Within r²SCAN+U and HSE06, Ba4Mn3O7(BO3) (Amm2) is found to have a piezoelectric stress coefficient e_33 maximized over crystal orientation of 0.73 C/m², a hydrostatic charge coefficient d_h (absolute value) of 0.4 pC/N, a maximum longitudinal piezoelectric voltage coefficient of 41.3 mV m/N and a highest transverse thin-film piezoelectric coefficient e_31,f of 1.04 C/m².
BiIn3S4 (Cc) was studied in r²SCAN+rVV10 and r²SCAN, where its piezoelectric stress coefficient e_33 maximized over crystal orientation equals 0.73 C/m², its largest longitudinal piezoelectric modulus d equals 19.0 pC/N, its maximum shear piezoelectric coefficient d equals 38.6 pC/N, its hydrostatic charge coefficient d_h (absolute value) equals 16.7 pC/N, its maximum longitudinal piezoelectric voltage coefficient equals 127 mV m/N and its highest electromechanical coupling constant K² (thickness mode) equals 8.1 %.
Ba2SrBi2 (Cmc21) was studied in r²SCAN+rVV10 and r²SCAN, where its piezoelectric stress coefficient e_33 maximized over crystal orientation equals 0.40 C/m² and its highest transverse thin-film piezoelectric coefficient e_31,f equals 0.66 C/m².
Within r²SCAN, SrCaTi2Ge2O10 (P21) is found to have a piezoelectric stress coefficient e_33 maximized over crystal orientation of 0.60 C/m², a hydrostatic charge coefficient d_h (absolute value) of 0.6 pC/N, a highest electromechanical coupling constant K² (thickness mode) of 0.8 % and a highest transverse thin-film piezoelectric coefficient e_31,f of 1.82 C/m².
Within r²SCAN, Hf2Pt2AlSb (I-42d) is found to have a piezoelectric stress coefficient e_33 maximized over crystal orientation of 0.24 C/m², a largest longitudinal piezoelectric modulus d of 1.5 pC/N, a maximum shear piezoelectric coefficient d of 2.8 pC/N, a hydrostatic charge coefficient d_h (absolute value) of 0.0 pC/N, a maximum longitudinal piezoelectric voltage coefficient of 8.8 mV m/N and a highest electromechanical coupling constant K² (thickness mode) of 0.1 %.
Cu3NbSeS3 (R3m) was studied in r²SCAN, where its piezoelectric stress coefficient e_33 maximized over crystal orientation equals 0.14 C/m², its largest longitudinal piezoelectric modulus d equals 3.2 pC/N, its maximum shear piezoelectric coefficient d equals 5.5 pC/N, its hydrostatic charge coefficient d_h (absolute value) equals 0.6 pC/N, its maximum longitudinal piezoelectric voltage coefficient equals 53.1 mV m/N and its highest electromechanical coupling constant K² (thickness mode) equals 0.4 %.
bismuth tantalate (Pnc2) was studied in r²SCAN, where its piezoelectric stress coefficient e_33 maximized over crystal orientation equals 3.32 C/m², its largest longitudinal piezoelectric modulus d equals 45.5 pC/N, its maximum shear piezoelectric coefficient d equals 114 pC/N, its hydrostatic charge coefficient d_h (absolute value) equals 16.6 pC/N, its maximum longitudinal piezoelectric voltage coefficient equals 94.6 mV m/N and its highest electromechanical coupling constant K² (thickness mode) equals 22.2 %.
Within r²SCAN+rVV10 and r²SCAN, zinc indium selenide (I-4) is found to have a piezoelectric stress coefficient e_33 maximized over crystal orientation of 0.25 C/m², a largest longitudinal piezoelectric modulus d of 4.4 pC/N, a maximum shear piezoelectric coefficient d of 8.6 pC/N, a hydrostatic charge coefficient d_h (absolute value) of 0.0 pC/N, a maximum longitudinal piezoelectric voltage coefficient of 48.1 mV m/N and a highest electromechanical coupling constant K² (thickness mode) of 0.9 %.
Within r²SCAN, molybdenum(VI) oxide (R3c) is found to have a piezoelectric stress coefficient e_33 maximized over crystal orientation of 4.22 C/m², a largest longitudinal piezoelectric modulus d of 175 pC/N, a maximum shear piezoelectric coefficient d of 362 pC/N, a hydrostatic charge coefficient d_h (absolute value) of 11.4 pC/N, a maximum longitudinal piezoelectric voltage coefficient of 179 mV m/N and a highest electromechanical coupling constant K² (thickness mode) of 65.4 %.
Within r²SCAN, AgAlP2S6 (Fdd2) is found to have a piezoelectric stress coefficient e_33 maximized over crystal orientation of 0.21 C/m², a largest longitudinal piezoelectric modulus d of 5.7 pC/N, a hydrostatic charge coefficient d_h (absolute value) of 2.4 pC/N, a maximum longitudinal piezoelectric voltage coefficient of 63.6 mV m/N, a highest electromechanical coupling constant K² (thickness mode) of 0.8 % and a highest electromechanical coupling k² in the thickness-shear mode of 1.2 %.
Mg4Se3S (Pmn21) was studied in r²SCAN+rVV10 and r²SCAN, where its piezoelectric stress coefficient e_33 maximized over crystal orientation equals 0.52 C/m², its largest longitudinal piezoelectric modulus d equals 11.9 pC/N, its maximum shear piezoelectric coefficient d equals 15.7 pC/N, its hydrostatic charge coefficient d_h (absolute value) equals 0.9 pC/N, its maximum longitudinal piezoelectric voltage coefficient equals 168 mV m/N and its highest electromechanical coupling constant K² (thickness mode) equals 5.3 %.
BaPd(IO3)4 (P1) was studied in r²SCAN, where its piezoelectric stress coefficient e_33 maximized over crystal orientation equals 1.92 C/m², its largest longitudinal piezoelectric modulus d equals 49.5 pC/N, its maximum shear piezoelectric coefficient d equals 61.2 pC/N, its hydrostatic charge coefficient d_h (absolute value) equals 36.8 pC/N, its maximum longitudinal piezoelectric voltage coefficient equals 301 mV m/N and its highest electromechanical coupling constant K² (thickness mode) equals 47.6 %.
Within r²SCAN+rVV10 and r²SCAN, 3R-gallium(II) selenide is found to have a piezoelectric stress coefficient e_33 maximized over crystal orientation of 0.16 C/m², a largest longitudinal piezoelectric modulus d of 2.3 pC/N, a maximum shear piezoelectric coefficient d of 4.4 pC/N, a hydrostatic charge coefficient d_h (absolute value) of 0.8 pC/N, a maximum longitudinal piezoelectric voltage coefficient of 26.0 mV m/N and a highest electromechanical coupling constant K² (thickness mode) of 0.3 %.
Within r²SCAN, ScIn2AlO6 (R3) is found to have a piezoelectric stress coefficient e_33 maximized over crystal orientation of 1.55 C/m², a largest longitudinal piezoelectric modulus d of 6.4 pC/N, a maximum shear piezoelectric coefficient d of 5.3 pC/N, a hydrostatic charge coefficient d_h (absolute value) of 5.0 pC/N, a maximum longitudinal piezoelectric voltage coefficient of 41.8 mV m/N and a highest electromechanical coupling constant K² (thickness mode) of 5.9 %.
MgCr2SnSe6 (R3) was studied in r²SCAN and HSE06, where its piezoelectric stress coefficient e_33 maximized over crystal orientation equals 0.34 C/m², its largest longitudinal piezoelectric modulus d equals 4.3 pC/N, its maximum shear piezoelectric coefficient d equals 5.8 pC/N, its hydrostatic charge coefficient d_h (absolute value) equals 1.6 pC/N, its maximum longitudinal piezoelectric voltage coefficient equals 25.3 mV m/N and its highest electromechanical coupling constant K² (thickness mode) equals 0.6 %.
BaSi6N8 (Imm2) was studied in r²SCAN, where its piezoelectric stress coefficient e_33 maximized over crystal orientation equals 0.65 C/m², its largest longitudinal piezoelectric modulus d equals 1.9 pC/N, its maximum shear piezoelectric coefficient d equals 4.0 pC/N, its hydrostatic charge coefficient d_h (absolute value) equals 2.1 pC/N, its maximum longitudinal piezoelectric voltage coefficient equals 20.6 mV m/N and its highest electromechanical coupling constant K² (thickness mode) equals 1.1 %.
La4O4SeS2 (Amm2) was studied in r²SCAN, where its piezoelectric stress coefficient e_33 maximized over crystal orientation equals 0.54 C/m², its largest longitudinal piezoelectric modulus d equals 20.5 pC/N, its maximum shear piezoelectric coefficient d equals 52.5 pC/N, its hydrostatic charge coefficient d_h (absolute value) equals 0.3 pC/N, its maximum longitudinal piezoelectric voltage coefficient equals 113 mV m/N and its highest electromechanical coupling constant K² (thickness mode) equals 1.6 %.
AgNi2RuO6 (R3) was studied in r²SCAN+U and HSE06, where its piezoelectric stress coefficient e_33 maximized over crystal orientation equals 0.83 C/m², its largest longitudinal piezoelectric modulus d equals 3.9 pC/N, its maximum shear piezoelectric coefficient d equals 7.0 pC/N, its hydrostatic charge coefficient d_h (absolute value) equals 3.2 pC/N, its maximum longitudinal piezoelectric voltage coefficient equals 14.9 mV m/N and its highest electromechanical coupling constant K² (thickness mode) equals 1.1 %.
BaSrMgSbP (Cmc21) was studied in r²SCAN+rVV10 and r²SCAN, where its piezoelectric stress coefficient e_33 maximized over crystal orientation equals 0.54 C/m², its largest longitudinal piezoelectric modulus d equals 14.4 pC/N, its maximum shear piezoelectric coefficient d equals 25.0 pC/N, its hydrostatic charge coefficient d_h (absolute value) equals 3.9 pC/N, its maximum longitudinal piezoelectric voltage coefficient equals 98.5 mV m/N and its highest electromechanical coupling constant K² (thickness mode) equals 3.5 %.
sodium hexafluoroplatinate (P321) was studied in r²SCAN, where its piezoelectric stress coefficient e_33 maximized over crystal orientation equals 0.04 C/m², its largest longitudinal piezoelectric modulus d equals 1.5 pC/N, its maximum shear piezoelectric coefficient d equals 3.1 pC/N, its hydrostatic charge coefficient d_h (absolute value) equals 0.0 pC/N, its maximum longitudinal piezoelectric voltage coefficient equals 39.8 mV m/N and its highest electromechanical coupling constant K² (thickness mode) equals 0.1 %.
wurtzite-kesterite copper zinc silicon sulfide was studied in r²SCAN, where its piezoelectric stress coefficient e_33 maximized over crystal orientation equals 0.19 C/m², its largest longitudinal piezoelectric modulus d equals 1.7 pC/N, its maximum shear piezoelectric coefficient d equals 2.7 pC/N, its hydrostatic charge coefficient d_h (absolute value) equals 0.5 pC/N, its maximum longitudinal piezoelectric voltage coefficient equals 21.4 mV m/N and its highest electromechanical coupling constant K² (thickness mode) equals 0.3 %.
Within r²SCAN+rVV10 and r²SCAN, Zr2Se3S3 (Pm) is found to have a piezoelectric stress coefficient e_33 maximized over crystal orientation of 0.18 C/m², a largest longitudinal piezoelectric modulus d of 2.4 pC/N, a maximum shear piezoelectric coefficient d of 3.5 pC/N, a hydrostatic charge coefficient d_h (absolute value) of 1.7 pC/N, a maximum longitudinal piezoelectric voltage coefficient of 27.7 mV m/N and a highest electromechanical coupling constant K² (thickness mode) of 0.4 %.
MgZnSe2 (P-4m2) was studied in r²SCAN+rVV10 and r²SCAN, where its piezoelectric stress coefficient e_33 maximized over crystal orientation equals 0.18 C/m², its largest longitudinal piezoelectric modulus d equals 3.0 pC/N, its maximum shear piezoelectric coefficient d equals 5.9 pC/N, its hydrostatic charge coefficient d_h (absolute value) equals 0.0 pC/N, its maximum longitudinal piezoelectric voltage coefficient equals 42.3 mV m/N and its highest electromechanical coupling constant K² (thickness mode) equals 0.5 %.
CaHfSi2O7 (C2) was studied in r²SCAN, where its piezoelectric stress coefficient e_33 maximized over crystal orientation equals 0.91 C/m², its largest longitudinal piezoelectric modulus d equals 6.4 pC/N, its maximum shear piezoelectric coefficient d equals 14.6 pC/N, its hydrostatic charge coefficient d_h (absolute value) equals 1.0 pC/N, its maximum longitudinal piezoelectric voltage coefficient equals 59.5 mV m/N and its highest electromechanical coupling constant K² (thickness mode) equals 3.7 %.